DFT results

| formula | space group | system | measured | theory | remark | result |
|---|---|---|---|---|---|---|
| CrPt₆Sn | #123 | - | - | r2SCAN meta-GGA | - | net moment 0.41 μB/atom |
| La₂Y₃LuO₉ | #156 | -1.6% biaxial strain in the (10-10) plane | - | GGA-PBEsol | - | energy relative to the unstrained cell 2.455 meV/atom; mean in-plane stress, positive in tension -1.681 GPa |
| B20-type manganese monogermanide | - | spins parallel | MnGe (B20, P213): saturation moment per atom = 0.95 μB (in a saturating field, 5 K, approximate; field-induced technical saturation above about 13 T, helimagnet, magnetization curves) | DFT-LDA | - | net moment 0.52 μB/atom |
| La₃LuSc₂O₉ | #156 | -3% biaxial strain in the (0001) plane, other dimensions held | - | MS0 | - | calculated smallest direct gap 3.535 eV |
| Sn2TiO4 | P42/mbc | -3% uniaxial strain along [110] | - | PET-OMAD-S (machine-learned potential) | - | volume 14.8 Å³/atom |
| ordered Si₀.₅Ge₀.₅O₂ | #82 | - | - | HSE06 hybrid DFT | - | calculated band gap 6.83 eV |
| Ti₂TaCu₆ | #191 | at 4.5 GPa | - | TM | - | density of states within about 0.2 eV of the Fermi level 0.472 states/eV per atom |
| C4H12Cl2CuN20 | P4nc | - | - | rVV10 | - | bulk modulus 23 GPa |
| Nb2MoO8 | Cmm2 | -2.4% uniaxial strain along [010] | - | WC | - | calculated smallest direct gap 1.585 eV |
| Pb₂ScBiO₆ | #148 | +1.5% uniaxial strain along [0001], other dimensions held | - | optPBE-vdW | - | mean electron mass 0.56 m_e |
| BaCo₂Si | #194 | - | - | GGA-PBEsol | - | bulk modulus 60 GPa |
| Fe₄Co₃PdB₄ | #38 | - | - | GGA-PBEsol | - | net moment 0.82 μB/atom |
| RuPt₈ | #139 | - | - | TM | - | density of states within about 0.2 eV of the Fermi level 1.773 states/eV per atom |
| Cd₂Hg₄S₃Se₃ | #8 | -2.4% biaxial strain in the (100) plane | - | Stillinger-Weber (force field) | - | energy relative to the unstrained cell 8.198 meV/atom; mean in-plane stress, positive in tension -2.090 GPa |
| WMoSTe3 | P3m1 | - | - | r2SCAN+rVV10 | - | energy of formation -0.34 eV/atom |
| Y₄Sb₃Te | #25 | - | - | WC | doubtful: it includes the strain energy of another functional's geometry | energy of formation -1.24 eV/atom |